At the r2SCAN level, an interstitial O2 molecule in a-InZnO with In:Zn = 5:1 (void-adjacent site whose q = 0 configuration is triplet O2 with neither O metal-bound) (remark: a learned potential made the glass; not checked against measurements, and a related check on crystals missed; one site in one model; in a larger cell the conduction band may take its electrons; includes a lasting rearrangement of the glass) shows an effective two-electron correlation energy (U_eff) of 0.01 eV. According to DD-PBE0, N_O in amorphous In-Ga-Zn-O (In:Ga:Zn = 3:2:1) (fourfold-coordinated O site, originally 1.88 Å from Ga, 1.98 Å from Zn, 2.36 and 2.58 Å from two In) (remark: a learned potential made the glass; not checked against measurements, and a related check on crystals missed; a single hole may be bound too weakly; one site in one model) has an effective two-electron correlation energy (U_eff) of -0.20 eV. At the r2SCAN level, the +2 charge state of the peroxide created when holes self-trap in amorphous 4:2:3 In-Ga-Zn oxide (on atoms at most a few Å from an O site at the VB maximum, starting bond distances to Zn/In/In = 1.91/2.11/2.12 Å) (remark: a learned potential made the glass; not checked against measurements, and a related check on crystals missed; a single hole may be bound too weakly; one site in one model; the holes would rather be in the valence band) shows an effective two-electron correlation energy (U_eff) of 0.16 eV. At the HSE06 level, N on O's site in amorphous In-Ga-Zn oxide (In:Ga:Zn = 4:1:1) (at an O site originally bonded to In at 2.04 Å, In at 2.09 Å, In at 2.12 Å) (remark: a learned potential made the glass; not checked against measurements, and a related check on crystals missed; a single hole may be bound too weakly; one site in one model) shows an effective two-electron correlation energy (U_eff) of 0.47 eV. At the DD-PBE0 level, a single O2 molecule in an interstitial position in amorphous InGaZnO4 cooled from the melt at 270 K/ps (void-adjacent site whose q = 0 configuration is triplet O2 with neither O metal-bound) (remark: a learned potential made the glass; not checked against measurements, and a related check on crystals missed; one site in one model; includes a lasting rearrangement of the glass) shows an effective two-electron correlation energy (U_eff) of -0.17 eV. According to HISS, a near-interface Si dangling bond with two C and one N back-bonds at nitrided SiO2 on 4H-SiC(11-20) (distance 0.7 Å from interface 2 into 4H-SiC) (remark: one site in one model; the same calculation in HSE06 failed its lab check) has a spacing of the (q/q−1) and (q+1/q) charge transition levels, U_eff = ε(q/q−1) − ε(q+1/q), at q = 0 of 1.57 eV. At the r2SCAN level, a-In2O3 with interstitial O (at a site where it relaxes in charge state 0 to a peroxide ion, with O–In bonds of 2.23, 2.31 and 2.49 Å on one O and 2.16 and 2.43 Å on the other) (remark: a learned potential made the glass; not checked against measurements, and a related check on crystals missed; a single hole may be bound too weakly; one site in one model) shows an effective two-electron correlation energy (U_eff) of -0.28 eV. At the r2SCAN level, an O vacancy near the interface of SiO2 on Si(110) (5.5 Å into the amorphous SiO2 from interface 2, at a site bonded to 2 Si) (remark: one site in one model; not converged with the cell's size; the same calculation in HSE06 missed its lab check) shows a spacing of the (q/q−1) and (q+1/q) charge transition levels, U_eff = ε(q/q−1) − ε(q+1/q), at q = +1 of -1.17 eV.